Calculated properties

Calculations on Fe14CoNi [I4/mmm] with vdW-DF2 yield a density of states within about 0.4 eV of the Fermi level of 0.974 states/eV per atom, a spin polarisation near the Fermi level of -5.56 %, a largest spin moment on one atom of 2.531 μB and an energy of mixing from Fe7Co and Fe7Ni in the P4/mmm structure of -1.333 meV/atom.
With MACE-MPA-0 (machine-learned potential), we obtain for a (11-20)-oriented VWAl surface [P3m1] (10.8 Å film) a surface energy of 2.24 J/m².
With rev-vdW-DF2, we obtain for the point defect Pb_{Ga} in La5Ru2Ga [Fmmm] (1 in 4) a density of states within about 0.4 eV of the Fermi level of 0.865 states/eV per atom.
With HSE06, we obtain for a (10-10)-oriented ScAuIn surface [P-62m] (11.0 Å film) a calculated band gap of 0.00 eV.
Calculations on a (100)-oriented Ru2CuAl3 surface [P4/nmm] (6.3 Å film) with r2SCAN yield a mean distance to the nearest neighbour of 2.521 Å, a distance between the film's outermost nuclei of 4.343 Å and a shortest distance between two atoms of 2.447 Å.
Calculations on Sc5SiS5 [C2/m] with BEEF-vdW yield a density of states within about 0.4 eV of the Fermi level of 0.233 states/eV per atom.
With optB88-vdW, we obtain for a (010)-oriented Ge5Si surface [P2_1/m] (8.0 Å film, hydrogen-capped) an electron affinity of 2.98 eV.
Calculations on TiSn2PtSe8 [P1] with vdW-DF2 yield a density of states within about 0.4 eV of the Fermi level of 0.365 states/eV per atom.